First-principles data

[optB88-vdW//rev-vdW-DF2] *CH₃OH → *CH₃O + *H on Ru(0001) predosed with chlorine to 5.9 atoms nm⁻², A = 1.02 nm² (remark: the same calculation in rev-vdW-DF2 missed its lab check on clean surfaces' barriers): activation energy from the adsorbed reactant = 1.03 eV, Ea,rev (from separately adsorbed products) = 0.94 eV, transition-state destabilisation relative to the clean surface, both energies referenced to the gas (positive = less stable) = 0.03 eV
[rev-vdW-DF2] reaction Rh(C2H4)2(Cp)* → Rh(cyclo[CCHCHCHCH])(C2H4)2* + H* on Rh(211) precovered with 7.9 O per nm², A = 1.78 nm² (remark: this method missed its lab check on clean surfaces' barriers; the layer rearranges into a higher form than its reference, and a lower one may exist; an adsorbate's ring lies on the surface, and has nearly left its metal; an adsorbed state may be short-lived; the barrier may be too high, as the path starts above the reactants' lowest state): activation energy from the adsorbed reactant = 1.03 eV
[RPBE//rev-vdW-DF2] reaction IrCp(CO)2* → IrCp(CO)* + CO* on Ir(111) (remark: an adsorbate's ring lies on the surface, and has nearly left its metal; the top lies below the separated reactants or products): activation energy from the adsorbed reactant = -0.06 eV
[r2SCAN+rVV10//rev-vdW-DF2] the reaction HCOOH* → CHOH* + O* on Mo(110) precovered with 3.6 PF3 per nm², 1.12 nm² cell (remark: the same calculation in rev-vdW-DF2 missed its lab check on clean surfaces' barriers): activation energy from the adsorbed reactant = 0.42 eV, Ea,rev (from separately adsorbed products) = 1.56 eV, transition-state destabilisation relative to the clean surface, both energies referenced to the gas (positive = less stable) = -0.13 eV